Calculated properties

When SrCu2N2 (110) (space group P2/m, #10) (10.0 Å thin film) is calculated with DFT (PBEsol), the DOS near EF (about ±0.2 eV) is 0.693 states/eV per atom. We ran DFT-LDA on the (110) surface of IrInBi (space group F-43m) (4.6 Å film) and found that its DOS near EF (about ±0.2 eV) is 0.619 states/eV per atom.